First-principles data

Compound	Symmetry	Method	Remark	net spin moment [μB per atom]
rhombohedral ZnAl10O16	R3m, No. 160	HSE06	-	0.00
cubic strontium yttrium tantalate	Fm-3m, No. 225	r2SCAN	-	0.00
trigonal ordered Ba0.5Sr0.5V2N4	P-31m, No. 162	r2SCAN	-	0.00
Ba3Sc(CO3)F7	Cmcm	HSE06+D3	-	0.00
orthorhombic perovskite terbium scandate	-	r2SCAN	4f moments left out	0.00
NaBa4Cd3	P4/mmm	r2SCAN	-	0.00
monoclinic Rb3CuO2	P21/c, No. 14	HSE06	-	0.00
Zn2TaN3	Cmc21	r2SCAN	-	0.00
cubic Y4PtAl	F-43m, No. 216	r2SCAN	-	0.00
tetragonal Sr2Rh6P5	I4/mmm, No. 139	r2SCAN	-	0.00
tetragonal Mn2Ni	I4/mmm, No. 139	r2SCAN	-	0.00
trigonal Ga4V2O9	P-3c1, No. 165	r2SCAN	-	0.00
tetragonal AgCuHgGeTe4	I-4, No. 82	HSE06	-	0.00
LaCrTeO6	P-31c	r2SCAN	-	0.00
hexagonal Li2BaPb3	P6/mmm, No. 191	PBEsol	-	0.00
Ho2Te3	Fddd	r2SCAN	4f moments left out	0.00